Computed values

1. Si-I, Zn at a substitutional site (Zn(Si)), charge 0, spin 1, about C3v symmetry, nucleus: Si with 3 Si at 2.33 to 2.35 Å and 1 Zn at 2.45 Å, 2.45 Å from the atom with the most spin, mean of 3 alike: HSE06 (remark: the ground state is unsure; sensitive to the k-mesh; the isotropic part lacks core polarization) smallest-magnitude principal value of the ²⁹Si hyperfine tensor -23.6 MHz, ²⁹Si principal hyperfine coupling constant (intermediate in magnitude) -24.5 MHz, largest-magnitude principal value of the ²⁹Si hyperfine tensor -70.9 MHz